According to r2SCAN meta-GGA, NdTa3O9 (P21/m) has a bulk modulus of 146 GPa.
At the r2SCAN meta-GGA level, AsCl2F (Pnma) shows a bulk modulus of 5 GPa.
At the r²SCAN+U level, O$_7$W$_2$Y$_2$ (C2/m, #12) shows a bulk modulus of 194 GPa.
According to r2SCAN meta-GGA, AlB$_2$O$_6$Sc (R-3, #148) has a bulk modulus of 200 GPa.
At the r2SCAN meta-GGA level, Ruddlesden–Popper O$_7$Sr$_3$V$_2$ shows a bulk modulus of 159 GPa.
At the r2SCAN meta-GGA level, SrNi2Si2N (I4/mmm) shows a bulk modulus of 135 GPa.
At the r²SCAN+rVV10 level, AgCl$_4$CsCu$_2$ (I222, #23) shows a bulk modulus of 16 GPa.
At the r2SCAN meta-GGA level, KLiSn (I4/mmm, #139) shows a bulk modulus of 16 GPa.
At the r2SCAN meta-GGA level, Al$_3$Ba$_3$N$_5$ (P-1, #2) shows a bulk modulus of 102 GPa.
At the r²SCAN+rVV10 level, BiGe$_2$In (I-42d, #122) shows a bulk modulus of 49 GPa.
According to r2SCAN meta-GGA, Pr2C2Te (C2/c) has a bulk modulus of 68 GPa.
At the r2SCAN meta-GGA level, AuBiNa$_2$ (Cmcm, #63) shows a bulk modulus of 26 GPa.
According to r2SCAN meta-GGA, CNTi$_2$ (P4/mmm, #123) has a bulk modulus of 282 GPa.
According to r²SCAN+D4, Ge$_2$Sb$_3$Si (C2/m, #12) has a bulk modulus of 27 GPa.
According to r²SCAN+rVV10, CdBeTe2 (Pna21) has a bulk modulus of 51 GPa.
According to r²SCAN+U, BrMnO$_2$Sr (Cmcm, #63) has a bulk modulus of 49 GPa.
At the r²SCAN+rVV10 level, Sc7P3 (P63mc) shows a bulk modulus of 87 GPa.
According to r2SCAN meta-GGA, NPt$_2$Zr$_4$ (Fd-3m, #227) has a bulk modulus of 183 GPa.
According to r2SCAN meta-GGA, La$_2$NaO$_6$Ta (P2$_1$/c, #14) has a bulk modulus of 109 GPa.
At the r²SCAN+rVV10 level, BaAuIn2Sn (I4mm) shows a bulk modulus of 56 GPa.
According to r2SCAN meta-GGA, Sr4MnAs4 (P42/nmc) has a bulk modulus of 44 GPa.
At the r2SCAN meta-GGA level, barium cuprate (Cmcm, #63) shows a bulk modulus of 88 GPa. When BaCuO2 (Im-3m) is measured, the bulk modulus is 114 GPa.
According to r2SCAN meta-GGA, Ag$_3$Ba$_3$In (Cmcm, #63) has a bulk modulus of 30 GPa.
According to r²SCAN+rVV10, C15 HfW$_2$ has a bulk modulus of 236 GPa.